According to r2SCAN, In7Te (space group #225) (-1.5% [110] uniaxial strain) (remark: doubtful: the k-mesh, or the interpolation on it, may be too coarse) has a density of 6.982 g/cm3, an average nearest-neighbour interatomic distance of 3.349 angstrom, a shortest In–neighbor distance in the first coordination shell of 3.349 angstrom, a longest In bond length in the first coordination shell of 3.411 angstrom and an average transverse strain of 0.565 %.
At the r2SCAN level, Na4O5Te (space group #79) shows a me* of 0.51 m_0.
According to EV93, Lu2NbO7Y (space group #63) has a calculated VBM–CBM gap of 2.88 eV.
At the r2SCAN level, FeIr4Ni2Pd (space group #6) shows a total magnetic moment per atom of 0.81 μB/atom.
According to HSE06+D3, Al2Ca2S5 (space group #164) has a calculated minimum direct band gap of 2.725 eV, a modulus of rigidity (Hill average) of 20.35 GPa, an E_Hill of 51.33 GPa, a C11 of 98.43 GPa, a C12 of 36.16 GPa and a C13 of 14.34 GPa.
At the PBEsol level, BaMnFeP2O8 (space group R3) (remark: not the ground state) shows a cell volume per atom of 12.3 Å³ per atom.
At the optB88-vdW level, Ag3OPS3 (space group #8) shows a cell volume per atom of 20.4 Å³ per atom.
At the PBEsol level, CrV8W3 (space group #12) shows a lattice parameter along the a axis of 8.633 angstrom, a b lattice parameter of 6.011 angstrom, a length of lattice vector c of 6.606 angstrom, a density of 10.36 g/cm3, an average nearest-neighbour interatomic distance of 2.535 angstrom and a cell angle beta (conventional cell) of 108.9 °.